olivine Yb2ZnS4: calculated and measured properties

Band gap. Calculations give 0.00 eV with DFT (r2SCAN) and 1.79 eV with hybrid DFT (HSE06). Measurements give 2.5 eV (olivine type).